First-principles data

We ran r2SCAN on Mg4CuAg2 (R-3m) and found that its DOS at E_F is 0.29 per eV per atom.

We ran r²SCAN+rVV10 on Ca2Sn2S5 (Cmc21, #36) and found that its hole eff. mass (b direction) is 1.7 mₑ, its m*_h,a is 2.1 mₑ and its m_h* (∥ c) is 3.6 mₑ.

When Sc2PdZn (P4/mmm, #123) is calculated with r2SCAN, the average Bader volume of Sc is 11.5 Å^3, the average Bader volume of Pd is 26.8 Å^3 and the average Bader volume of Zn is 22.6 Å^3.

We ran r2SCAN on Sr5Pt2In (I4/mcm, #140) and found that its ΔH_f is -0.71 eV per atom.